tetragonal PbHg₄Te₅ (space group I4̄m2, tetragonal) was studied in r2SCAN meta-GGA (remark: doubtful: the gap is so narrow that the bands may be inverted), where its directional harmonic mean hole mass ⟨1/mh*⟩⁻¹ equals 0.131 m₀.
trigonal Ni₂In₃ (space group P3̄m1, trigonal) (+1.2% uniaxial strain along [0001]) was studied in SG4 (remark: doubtful), where its E_strain equals 1.299 meV per atom.
rhombohedral Co₃AgPd₂Sb₆ (space group R3̄, rhombohedral) was studied in r2SCAN meta-GGA, where its unit-cell edge length a equals 6.941 Å, its length of lattice vector c equals 16.32 Å, its mass density equals 8.986 g/cc and its average nearest-neighbor distance equals 2.596 Å.
Within HSE06 hybrid DFT, Ag2CoSnS4 (space group I-4) is found to have a V/N of 23.1 Å^3/atom.
trigonal RbCaSbCl₆ (space group P312, trigonal) was studied in PET-MAD-S 1.6 (machine-learned potential), where its compression modulus equals 13 GPa.
Within HSE06 hybrid DFT, tetragonal MoPd₂Ag (space group P4/mmm, tetragonal) (at 16 GPa) is found to have a DOS within ~0.2 eV of EF of 0.382 states/eV per atom, a spin polarisation in the vicinity of the Fermi level of 82.73 % and a maximum local spin moment of 2.510 μ_B.
C4H10Br2CuN10 (space group P-1) (at 2 GPa) was studied in MACE-MPA-0+D3(BJ) (machine-learned potential) (remark: without LO-TO splitting), where its ω_max(Γ) equals 3486 cm^-1.
trigonal TaW₂CN₂ (space group P3m1, trigonal) was studied in DFT (PBEsol), where its DOS within ~0.2 eV of EF equals 0.325 states/eV per atom.
Fe5Co (space group P2/m) was studied in r2SCAN meta-GGA, where its magnetic moment per atom equals 2.45 μB/atom.
Within DFT (PBEsol), rhombohedral Y₂SbTe (space group R3̄m, rhombohedral) is found to have a DOS within ~0.4 eV of EF of 0.392 states/eV per atom.
CuAgBiO3 (space group Pc) was studied in HSE12s+SOC, where its calculated minimum direct band gap equals 0.474 eV and its directional harmonic mean hole mass ⟨1/mh*⟩⁻¹ equals 1.150 m₀.
Within HSE12, tetragonal NdCuIn₃ (space group I4mm, tetragonal) is found to have a DOS within ~0.2 eV of EF of 0.197 states/eV per atom, a spin polarisation in the vicinity of the Fermi level of -3.22 % and a maximum local spin moment of 3.082 μ_B.